Computed values

Calculations on AcY2Tl3Te6 (space group C2/m, monoclinic) with r2SCAN+rVV10 yield an Ac 5f-band center vs. VBM (occupied states) of -3.42 eV, a Te 5s orbital occupancy per atom of 1.7, a Te 5s-band center vs. VBM (occupied states) of -10.95 eV, a Te 5p orbital occupancy per atom of 4.5 and a Te 5p-band center vs. VBM (occupied states) of -2.45 eV. With r2SCAN+U, we obtain for UCdKCl6 (space group P-31c, trigonal) a U 5f-band center vs. VBM (occupied states) of -0.07 eV, a Cl 3p orbital occupancy per atom of 5.5 and a Cl 3p-band center vs. VBM (occupied states) of -4.02 eV.